Ta3W5 (space group Pmm2) | AM05 | calculated band gap 0.0 eV
ordered In0.25Al0.75P0.5Sb0.5 (space group #35) | LDA | electron effective mass 0.15 electron masses
InGa2P2Sb (space group #44), uniaxially strained by -1.5% along [010] | TASK | calculated band gap 1.1 eV
La3P2S (space group C2/m) | r2SCAN | density of states within about 0.4 eV of the Fermi level 0.304 states/eV per atom